We ran PBEsol on a (112̄0) slab of trigonal Al₂NP (P3m1) (8.6 Å thick film) and found that its surface formation energy is 0.40 J/m². We ran r2SCAN on a (0001) slab of hexagonal intermetallic Hg₃Li (P6₃/mmc) (4.8 Å thick film) (remark: doubtful: it includes the strain energy of another functional's geometry) and found that its surface formation energy is 0.47 J/m². We ran PBEsol on the (100) surface of α-CdSO4 (Pmn21) (13.0 Å film) and found that its surface formation energy is 0.39 J/m². When a (112̄0) slab of trigonal CoNi₂Si₆ (cobalt nickel silicide) (P3̄m1) (3.8 Å thick film) is calculated with MACE-MPA-0 (machine-learned potential), the surface formation energy is 1.39 J/m². We ran PBE+D3 on a (100) slab of orthorhombic CdZn₄SSe₄ (Imm2) (4.1 Å thick film) (remark: doubtful: it includes the strain energy of another functional's geometry) and found that its surface formation energy is 0.50 J/m². When the (11-20) surface of SiC (R-3m) (4.6 Å film) is calculated with MACE-MPA-0 (machine-learned potential), the surface formation energy is 1.71 J/m². When SiC (phase not stated) is measured, the mean surface energy is 2.8 J/m² (ceramic). We ran PBE on a (101̄0) slab of trigonal Cd₆Te₅Se (P31m) (20.8 Å thick film) and found that its surface formation energy is 0.17 J/m². We ran PBEsol on a (112̄0) slab of rhombohedral magnesium silicon nitride (MgSiN₂) (R3̄m) (7.1 Å thick film) and found that its surface formation energy is 2.58 J/m². When a (112̄0) slab of hexagonal HfNbN₂ (hafnium niobium nitride) (P6̄m2) (9.1 Å thick film) is calculated with PBE, the surface formation energy is 2.30 J/m². When a (100) slab of tetragonal LaPd₂Sb₂ (lanthanum palladium antimonide) (P4/nmm) (9.3 Å thick film) is calculated with r2SCAN, the surface formation energy is 0.79 J/m². When a (100) slab of tetragonal intermetallic VCoCu (I4mm) (4.5 Å thick film) is calculated with LDA (remark: doubtful: it includes the strain energy of another functional's geometry), the surface formation energy is 3.17 J/m². When a (001) slab of Zintl phase sodium thallide (11.2 Å thick film) is calculated with PBE+D3(BJ) (remark: doubtful: it includes the strain energy of another functional's geometry), the surface formation energy is 0.53 J/m². When a (100) slab of orthorhombic Ga₂Al₃P₂As₃ (Imm2) (5.9 Å thick film) is calculated with PBEsol, the surface formation energy is 0.88 J/m². When the (11-20) surface of MnCu (R-3m) (5.1 Å film) is calculated with PET-OMat-S (machine-learned potential) (remark: not the ground state), the surface formation energy is 1.69 J/m². When a (101̄0) slab of rhombohedral Nb₂CN (R3̄m) (5.4 Å thick film) is calculated with PBE (remark: doubtful: it includes the strain energy of another functional's geometry), the surface formation energy is 2.69 J/m². When a (101) slab of tetragonal SrCo₂Ge₂ (strontium cobalt germanide) (I4/mmm) (3.7 Å thick film) is calculated with PBEsol, the surface formation energy is 1.45 J/m².